An F atom (in F5W; bonded to W; F-W 1.91 Å; one of 3 alike) of reacted WF6 (split into F5W (on Si) and F (on Si)) on bare Pnma-NiSi(010) (shortest cell edge along b) (adsorbed at a surface density of 0.89 × 10¹⁴ per cm²) was studied in r²SCAN ΔSCF on r²SCAN+rVV10 geometries (remark: not checked against measurements; the thin slab distorts; the surface is metastable, as it has a lower form; other products may be lower), where its ΔEB(F 1s) relative to W-bonded F in WF6 gas with the surface's pre-adsorption work function added equals -4.35 eV, its initial-state part of BE(F 1s) + Φ(adsorbate-free surface) − BE(1s of W-bonded F in WF6 gas) equals -1.36 eV and its final-state effect on the F 1s core-electron binding energy shift from F bonded to W in gaseous WF6, with energy scales aligned by adding the adsorbate-free surface's work function equals -2.99 eV.

Dichlorodimethylsilane adsorbed on clean (110) surface of tungsten (slab cell with a surface area of 1.13 nm²) was studied in r²SCAN+rVV10, where its Δμz of the cell on adsorption, with z along the outward normal and positive meaning positive end outward equals 0.94 e Å, its Δφ on adsorption equals -1.51 eV, its vibrational zero-point term in the adsorption energy equals 0.00 eV and its harmonic-limit adsorption entropy at 250 °C, 1 bar equals -157 J/(mol K).

Within HSE06-D3(BJ), the band of the bend of NH bonded to Hf and Si (one mode per cell) at the reacting site after the step N-H* + HfCl4 → N-HfCl3* + HCl on α-cristobalite SiO2(101) with 4.9 NH2 per nm² (1.6 nm² cell) (remark: such values missed their lab check in r2SCAN+rVV10; one of several forms of this termination; the product may have lower forms) is found to have a harmonic frequency ω of 1137 cm⁻¹.

zb-Al0.75Sc0.25N:Zr with Zr on 12.5% of cation sites and compensating cation vacancies on 4.17% (zero external stress, random alloy modelled by one Al28Sc12Zr6N48 SQS) was studied in r²SCAN+rVV10, where its ECN of Al equals 4.0, its average bond length of Al equals 1.910 Å, its ECN of Sc equals 4.0, its average bond length of Sc equals 2.081 Å, its ECN of Zr equals 4.0 and its average bond length of Zr equals 2.070 Å.

Within PBEsol (partly with r²SCAN force constants) + T-matrix and Boltzmann transport, a vacancy on In's site in wurtzite InN (P63mc) (charge -3, no free-carrier scattering, 1e20 defects/cm³) (remark: the same calculation in r2SCAN missed its lab check on dopants that give free carriers; the defect's scattering is probably a little low; the host's gap nearly or wholly closes in this functional; a lower structure may have been missed; this charge state may not be the stable one) is found to have a phonon thermal conductivity normal to the c-axis at 300 K of 30.6 W/mK and a c-axis lattice thermal conductivity κL at 300 K of 33.7 W/mK.

Within r²SCAN+rVV10, a 5-layer stack of WS2 in AbA BcB CbC BaB AbA stacking (site letters run upward through the stack, cations lowercase and anions uppercase) is found to have an interlayer distance between the facing atomic planes of layers 1 and 2 from the bottom of 3.127 Å, an interlayer distance between the facing atomic planes of layers 2 and 3 from the bottom of 3.126 Å, an interlayer distance between the facing atomic planes of layers 3 and 4 from the bottom of 3.118 Å and an interlayer distance between the facing atomic planes of layers 4 and 5 from the bottom of 3.134 Å.

Within PBE0-D3(BJ), the gas-phase reaction ZnMe(OMe) → ZnMe + OMe (remark: not checked against measurements) is found to have a DH_298 (bond dissociation enthalpy) of 338.6 kJ/mol and an entropy change of the reaction at 298 K and 1 bar of 141 J/(mol K).

Within ωB97M-V//ωB97X-D3(BJ), the gas-phase dissociative ionization e⁻ + MeC≡CMe → CH3CC + CH3⁺ + 2 e⁻ (parent molecule: 2-butyne) is found to have a 0 K thermochemical threshold energy of 15.27 eV.

the gas-phase reaction B(NEt2)3 → B(NHEt)(NEt2)2 + C2H4 was studied in PBE0-D3(BJ) (remark: not checked against measurements), where its ΔH‡ (298 K), one step equals 290.9 kJ/mol and its activation entropy ΔS‡ at T = 298 K and p = 1 bar for a single step equals 5 J/(mol K).

Within transition-state theory on HSE06-D3(BJ)//r²SCAN+rVV10, the reaction GeH4(g) → GeH3* + H* (dissociative adsorption) at neighbouring atoms of two dimers in one row (bare Si and bare Si) on clean Si(001)-(2×1) (lateral cell area of 2.36 nm²) (remark: r2SCAN+rVV10 missed its lab check on barriers) is found to have a lg(r/s⁻¹) per free surface site, gas → TS, 1 Torr, 400 °C of 4.0, a lg(r/s⁻¹) per free surface site, gas → TS, 1 Torr, 600 °C of 3.8, a lg(r/s⁻¹) per free surface site, gas → TS, 1 Torr, 800 °C of 3.7, a lg(r/s⁻¹) per free surface site, gas → TS, 1 Torr, 1000 °C of 3.7, a log₁₀ of the first-order rate constant for reaction from the adsorbed state, in s⁻¹, at 400 °C of 9.9 and a log₁₀ of the first-order rate constant for reaction from the adsorbed state, in s⁻¹, at 600 °C of 10.4.

(Ga, Li) co-doped anatase TiO2 (1 Ga_Ti + 1 Li_i in 16 f.u.) (minimum-energy configuration among those examined, no residual stress, sp. gr. C2, anatase parent-cell axes (a ≤ b), monodomain at constant strain and 0 K) was studied in DFT-LDA (remark: the same calculation in r2SCAN+rVV10 missed its lab check), where its mean static relative permittivity equals 44.4, its static k-value in the a direction equals 52.8, its static dielectric constant along b equals 52.8 and its zero-frequency relative permittivity for E ∥ c equals 27.5.

the product complex of the gas-phase ligand exchange SnCl2 + AlH3 → SnHCl + AlH2Cl (singlet) was studied in ωB97X-D3(BJ), where its distance between the Al and Cl atoms that become bonded in the reaction equals 2.10 Å and its Mayer bond order of the new Al–Cl bond made by the reaction equals 1.16.

Within r²SCAN+rVV10, O-deficient orthorhombic Pca2_1 Hf0.5Zr0.5O2 with uncompensated vacancies on 3.12% of the O sites (zero external stress, random alloy modelled by one Hf16Zr16O62 SQS) is found to have a mass per unit volume of 8.257 g cm⁻³ and an effective polar-mode frequency of 315 cm⁻¹.

Within scalar-relativistic LDA, an isolated neutral Ne–W atom pair (lowest state found, E(AB) − E(A) − E(B)) (remark: not checked against measurements) is found to have an interatomic potential at 0.6 Å of 582.4 eV and an interatomic potential at 0.7 Å of 326.8 eV.

The reaction Hf(acac)* + F* + Sn(acac)2(g) → Hf(acac)2* + SnF(acac)(g) at a top Hf atom (originally bonded to 6 F) on HfF4(100) (1.52 nm² cell) was studied in RPBE//r²SCAN+rVV10 (remark: not checked against measurements; a state may be metastable), where its reaction energy of the ligand uptake step equals 0.53 eV.

Within RPBE on r²SCAN geometries, one impact of a neutral 25 eV Xe atom on one-layer-thick 2D MoS2 (incident along the normal, on a line that passes 1.44 Å from S at the top and 1.89 Å from S at the top, slab at 0 K, at the moment of the greatest force on the projectile) (remark: not checked against measurements; one trajectory, not a mean) is found to have a system potential energy measured from that of the unperturbed target and the free projectile of 10.48 eV.